Simulation summary

Ru vacancy in a stack of amorphous SiO2 between Ru(0001) electrodes with 1.1 more O per nm², at interface 1, in the electrode monolayer next to the oxide, with 1 O–defect and 9 Ru–defect bonds, 10.5×10¹³ cm⁻² | LAK (remark: one site in one model; not checked against measurements) | formation energy at the electrode's Fermi level (against hcp Ru) 0.77 eV
F replacing O in the Ti3AlC(001) / a-HfO2 / Ti3AlC(001) stack, in the a-HfO2 dielectric, 8.6 Å from the terminating plane of the electrode at interface 1, first shell of 3 Hf, density per area 7.2×10¹³ cm⁻² | LAK (remark: one site in one model; includes a wider rearrangement of the stack; far spins add noise; not checked against measurements) | formation energy with EF at the electrode Fermi level, relative to F2 and O2 molecules 0.36 eV